Simulation summary

Crystal & Symmetry & System & Functional & Remark & Static dielectric constant κ \\
\hline
rubidium gold copper selenide (Rb$_{2}$AuCuSe$_{2}$) & No. 12 & +1% uniaxial strain along [100] & DFT (PBEsol) & - & 8.6 \\
potassium sodium lanthanum iodide (KNa$_{2}$LaI$_{6}$) & No. 146 & +0.5% biaxial strain in the (0001) plane & r2SCAN meta-GGA & - & 6.6 \\
tin lead chloride (SnPbCl$_{4}$) & No. 2 & - & r2SCAN meta-GGA & - & 24.8 \\
lithium tantalum oxide (Li$_{7}$TaO$_{6}$) & No. 146 & -2.4% uniaxial strain along [0001] & r2SCAN meta-GGA & - & 11.9 \\
AuCuAl2O4 & P-6m2 & - & DFT (PBEsol) & - & 11.4 \\
ordered Rb$_{2}$S$_{0.5}$Se$_{0.5}$ & No. 123 & +1% biaxial strain in the (001) plane & DFT (PBEsol) & - & 6.4 \\
rubidium aluminum telluride (RbAlTe$_{2}$) & No. 15 & - & r2SCAN meta-GGA & - & 8.9 \\
Rb2InBiIBr5 & P1 & on the lattice of K2InBiIBr5 & r2SCAN meta-GGA & - & 16.4 \\
CaSSe$_{2}$Zn$_{2}$ & No. 119 & - & DFT (PBEsol) & - & 9.3 \\
ScY2AlN4 & I-4 & - & DFT (PBEsol) & - & 12.4 \\
Ba3Zn3SbAs2H3 & R3 & - & r2SCAN meta-GGA & - & 16.2 \\
AlAs$_{2}$Ga$_{3}$P$_{2}$ & No. 160 & - & r2SCAN meta-GGA & - & 11.7 \\
KSrHgBi & F-43m & - & DFT (PBEsol) & doubtful & 34.9 \\
magnesium zinc sulfide (Mg$_{2}$ZnS$_{3}$) & No. 9 & - & r2SCAN meta-GGA & - & 7.0 \\
Rb2AsOF5 & I4mm & -0.5% biaxial strain in the (110) plane & r2SCAN meta-GGA & - & 4.9 \\
cubic perovskite Cl$_{3}$CsYb & No. 221 & +0.8% uniaxial strain along [110] & r2SCAN meta-GGA & doubtful & 9.9 \\
lithium calcium cobalt hydride (LiCaCoH$_{6}$) & No. 216 & +1% biaxial strain in the (110) plane & DFT (PBEsol) & - & 11.7 \\
ordered AlAs$_{0.2}$Sb$_{0.8}$ & No. 44 & - & DFT (PBEsol) & doubtful & 13.2 \\
CCdN$_{2}$ & No. 166 & +1% biaxial strain in the (0001) plane, other dimensions held & DFT (PBEsol) & - & 12.9 \\
HfZrGe2O8 & Cm & at 5 GPa & r2SCAN meta-GGA & - & 11.7 \\
Br$_{2}$CdClRb & No. 11 & - & DFT (PBEsol) & - & 8.4 \\
F$_{2}$Se$_{2}$Sr$_{2}$Zn & No. 115 & - & DFT (PBEsol) & - & 11.7 \\
zinc zirconium fluoride (ZnZrF$_{6}$) & No. 148 & +1.6% uniaxial strain along [0001] & r2SCAN meta-GGA & - & 6.8 \\
Ba$_{2}$GeSe$_{4}$ & No. 40 & -0.8% biaxial strain in the (001) plane & r2SCAN meta-GGA & - & 11.1 \\